Simulation summary

ωB97M-V//r²SCAN+rVV10 predicts that the ligand transfer F* + TiCl4 → Cl* + TiFCl3, which hands Cl to a top Hf atom (originally bonded to 6 F; already with 1 Cl in place of as many F) on HfF<sub>4</sub>(100) surface (1.52 nm^2 surface supercell) (remark: not checked against measurements) has an adsorption energy before reaction (negative if bound) of -0.98 eV, a reaction energy (from the separated reactants to the separated products) of 0.26 eV, a reaction energy (from the separated reactants to the adsorbed products, before desorption) of -0.39 eV and a desorption energy of the gaseous product of 0.65 eV. PBEsol ΔSCF on HSE06 geometries gives a Si atom (bonded to 1 H at 1.47 Å and 3 O at 1.60 to 1.64 Å; bonded to the added H; 1.3 Å into the amorphous SiO2 from the interface) at an O vacancy with added 2 H (charge 0; 0.6 Å into the amorphous HfO2 from the interface) in a stack of a-HfO<sub>2</sub>/a-SiO<sub>2</sub> stack (remark: atoms' shifts narrowly missed their lab check; one small model of the interface; includes a wider rearrangement of the stack; the frozen core made Si's shifts 12% too large in test molecules) a core-level Si 2p binding-energy shift (relative to the same atom without the defect) of 0.07 eV, an initial-state part of the Si 2p shift (relative to the same atom without the defect) of 0.24 eV and a final-state (screening) part of the Si 2p shift (relative to the same atom without the defect) of -0.17 eV. ωB97M-V/SMD//B3LYP-D4 gives the intermediate in the aqueous cleavage of the Si-O bond of Si(GeH3)3-OH (a cluster model of SiGe) by F⁻ (3 further explicit waters, etchant at 1 mol/L, associative path; at this point: adduct) a Si-O Wiberg bond order (bond to the leaving group) of 0.67, an intrinsic atomic orbital charge on the central Si of 0.89 e, an intrinsic atomic orbital charge on the leaving O of -0.87 e and a Si-F Wiberg bond order (new bond) of 0.37. r²SCAN+rVV10 predicts that Me2NH on bare Ag(111) (0.87 intact molecules per nm²) has a shortest bond from adsorbate N to surface Ag of 2.41 Å and a largest change in C-N bond length on adsorption of 0.013 Å.